DFT-r2SCAN gives Pt2Sn3 in contact with SiGe(110) an interface energy E_int of 0.60 J/m2. r2SCAN+rVV10 gives orthorhombic CoB(001)/rhombohedral Al2O3(01-12) a minimum atom–atom distance between film and substrate of 1.44 Å and an interfacial dipole energy of 0.98 eV. r2SCAN+rVV10 predicts that cubic BaF2(111)/bcc Ta(110) (remark: this method missed its lab check) has an out-of-plane high-frequency dielectric constant of the film of 2.30. r2SCAN+rVV10 predicts that pyrochlore Gd2Sn2O7(110)/cubic ErNiSb(110) has a work per unit area to separate the interface into two free surfaces of 1.83 J/m2, a minimum atom–atom distance between film and substrate of 2.10 Å and an interfacial dipole energy of -0.30 eV. DFT-r2SCAN predicts that IrSi in contact with CdTe(001) has an interface energy E_int of 1.30 J/m2. r2SCAN+rVV10 gives RuAl(110)/Ti-terminated Ti5Si3(0001) an interfacial separation of 1.23 Å. r2SCAN+rVV10 gives monolayer Bi2Te3 on Sb(01-12) a work per unit area to rigidly separate the interface of 0.333 J/m2, an interfacial spacing of 3.412 Å, a contact work function of 4.303 eV and a vacuum level (VL) shift due to the added sheet of 0.125 eV. r2SCAN+rVV10 gives fcc Au(111)/orthorhombic YF3(010) a minimum atom–atom distance between film and substrate of 2.68 Å and an interfacial dipole energy of 0.40 eV.